DFT-r2SCAN predicts that glassy Te36As24Se24Sb16 (remark: a learned potential made the glass) has a static dielectric constant of 27.8.

r²SCAN with HSE06's shift predicts that amorphous Hf44Zr38Y18 oxide (remark: a learned potential made the glass) has a calculated Eg (Tauc) of 5.20 eV and an index of refraction at 633 nm of 2.115.

DFT-r2SCAN predicts that amorphous Zn63In22Al15 oxide (remark: a learned potential made the glass) has a static dielectric constant of 12.2.

DFT-r2SCAN gives melt-quenched amorphous B20Fe70P10 (remark: a learned potential made the glass) a mass per unit volume of 7.040 g cm⁻³, a mean coordination number (MCN) of 11.9, an average bond length d_avg of 2.455 Å and a per-atom formation energy of -0.0767 eV/atom.

r²SCAN with HSE06's shift gives amorphous In68Si19W13 oxide (remark: a learned potential made the glass) a calculated Eg (Tauc) of 3.55 eV and an index of refraction at 633 nm of 1.961.

DFT-r2SCAN gives glassy HfO2-TeO2 (42 mol% HfO2, balance TeO2) (remark: a learned potential made the glass) a static dielectric constant of 16.9.

r²SCAN with HSE06's shift predicts that glassy Si0.7N0.19H0.11 (2.304 g/cm3) (remark: a learned potential made the glass; this method failed a lab check: refractive index) has an index of refraction at 633 nm of 3.409.

DFT-HSE06 predicts that glassy Te28.6As27Se26.4Ge18 (remark: a learned potential made the glass) has a calculated Eg excluding tail states of 1.68 eV.

r²SCAN with HSE06's shift gives glassy B2O3-ZnO-P2O5 (molar ratio 31.7:56.1:12.2) (remark: a learned potential made the glass) a calculated Eg (Tauc) of 5.22 eV and an index of refraction at 633 nm of 1.638.

r²SCAN+rVV10 gives glassy Se72Ge16Sn12 (remark: a learned potential made the glass) a mass per unit volume of 4.407 g cm⁻³, an elastic modulus of 16.2 GPa, a mean coordination number (MCN) of 2.57, an average bond length d_avg of 2.447 Å and a per-atom formation energy of -0.197 eV/atom.

DFT-r2SCAN predicts that glassy In2O3-SiO2 (molar ratio 68.1:31.9) (remark: a learned potential made the glass) has a static dielectric constant of 14.1.

r²SCAN+rVV10 predicts that glassy ZrO2-Sc2O3-Ta2O5 (molar ratio 91.9:5.4:2.7) (remark: a learned potential made the glass) has a mass per unit volume of 5.601 g cm⁻³, an elastic modulus of 139 GPa, a mean cationic coordination number ⟨CN⟩ of 6.53, an average bond length d_avg of 2.123 Å and a per-atom formation energy of -3.64 eV/atom.

r²SCAN with HSE06's shift predicts that glassy SiO2-Al2O3-CaO-GeO2 (molar ratio 68.9:9.3:10.9:10.9) (remark: a learned potential made the glass) has a calculated Eg (Tauc) of 6.20 eV and an index of refraction at 633 nm of 1.526.

r²SCAN with HSE06's shift gives glassy Te59As30Se11 (remark: a learned potential made the glass) an index of refraction at 1550 nm of 4.416.

DFT-r2SCAN predicts that melt-quenched amorphous Hf10Ta10W80 (remark: a learned potential made the glass) has a mass per unit volume of 17.69 g cm⁻³, a mean coordination number (MCN) of 12.8, an average bond length d_avg of 2.925 Å and a per-atom formation energy of 0.313 eV/atom.

DFT-r2SCAN gives amorphous Ta52Al48 oxide (remark: a learned potential made the glass) a static dielectric constant of 12.7.

DFT-r2SCAN gives glassy As48Se35In17 (remark: a learned potential made the glass) a static dielectric constant of 17.1.

r²SCAN with HSE06's shift gives glassy In2O3-SnO2-ZnO-HfO2 (molar ratio 39.9:29.4:18.2:12.6) (remark: a learned potential made the glass) an index of refraction at 633 nm of 2.089.

r²SCAN+rVV10 predicts that amorphous Ge27As26Se35S12 (remark: a learned potential made the glass) has a mass per unit volume of 4.256 g cm⁻³, an elastic modulus of 23.6 GPa, a mean coordination number (MCN) of 2.79, an average bond length d_avg of 2.399 Å and a per-atom formation energy of -0.112 eV/atom.

DFT-HSE06 gives glassy Si0.52Al0.3Y0.18O0.99N0.51 (remark: a learned potential made the glass) a calculated band gap (tail states included) of 4.30 eV.

r²SCAN+rVV10 gives glassy Al2O3-SiO2-CaO (molar ratio 52.7:35.1:12.2) (remark: a learned potential made the glass) a mass per unit volume of 2.953 g cm⁻³, an elastic modulus of 117 GPa, a mean cationic coordination number ⟨CN⟩ of 4.53, an average bond length d_avg of 1.836 Å and a per-atom formation energy of -3.16 eV/atom.

r²SCAN+rVV10 gives amorphous Nb41La26Al20Bi13 oxide (remark: a learned potential made the glass) a mass per unit volume of 5.471 g cm⁻³, an elastic modulus of 82.7 GPa, a mean cationic coordination number ⟨CN⟩ of 5.86, an average bond length d_avg of 2.170 Å and a per-atom formation energy of -3.02 eV/atom.

r²SCAN with HSE06's shift predicts that glassy Te58Ge33As9 (remark: a learned potential made the glass; this method failed a lab check: Tauc gap, between like materials) has a calculated Eg (Tauc) of 0.473 eV.

r²SCAN with HSE06's shift gives glassy Ga2O3-In2O3-SnO2 (38.7 mol% SnO2 and 22.6 mol% In2O3, balance Ga2O3) (remark: a learned potential made the glass) a calculated Eg (Tauc) of 2.39 eV and an index of refraction at 633 nm of 2.027.

DFT-r2SCAN predicts that glassy Si0.73Zr0.14Ca0.13O1.68N0.13 (remark: a learned potential made the glass) has a static dielectric constant of 6.77.

DFT-r2SCAN predicts that glassy Si0.59B0.41O1.01N0.52 (remark: a learned potential made the glass) has a static dielectric constant of 4.81.

DFT-r2SCAN predicts that amorphous Ti51Nb49 oxide (remark: a learned potential made the glass) has a static dielectric constant of 26.9.

r²SCAN+rVV10 predicts that glassy Ta2O5-TiO2-SiO2 (molar ratio 53.8:35.4:10.8) (remark: a learned potential made the glass) has a mass per unit volume of 6.631 g cm⁻³, an elastic modulus of 94.1 GPa, a mean cationic coordination number ⟨CN⟩ of 5.51, an average bond length d_avg of 1.935 Å and a per-atom formation energy of -3.07 eV/atom.

DFT-r2SCAN gives glassy Se77As16Ge7 (remark: a learned potential made the glass) a static dielectric constant of 8.86.

r²SCAN with HSE06's shift gives amorphous Sn39Zn35Hf26 oxide (remark: a learned potential made the glass) a calculated Eg (Tauc) of 3.12 eV and an index of refraction at 633 nm of 2.041.

r²SCAN with HSE06's shift predicts that amorphous Si56Ba31Ca13 oxynitride with 14% N (remark: a learned potential made the glass) has a calculated Eg (Tauc) of 5.27 eV and an index of refraction at 633 nm of 1.707.

DFT-r2SCAN predicts that melt-quenched amorphous Ni62B19Si19 (remark: a learned potential made the glass) has a mass per unit volume of 7.289 g cm⁻³, a mean coordination number (MCN) of 11.4, an average bond length d_avg of 2.383 Å and a per-atom formation energy of -0.287 eV/atom.